| Crystal | Case | Theory | Smallest bond length d(Si–H) [Å] | Largest bonded Si–H distance [Å] | Smallest bond length d(Si–N) [Å] | Largest bonded Si–N distance [Å] | Height along the surface normal, measured from the adsorbate-free slab's topmost heavy atom [Å] |
|---|---|---|---|---|---|---|---|
| Si₃N₄(0001) (β phase, NH₂: 6.0 nm⁻², NH: 6.0 nm⁻²) | Si atom (in a molecule with no bond to the surface; bonded to 2 H and 2 N) of intact adsorbed SiH2(NEt2)2, surface coverage 0.67 nm⁻² | r2SCAN+rVV10 | 1.49 | 1.50 | 1.71 | 1.72 | 3.6 |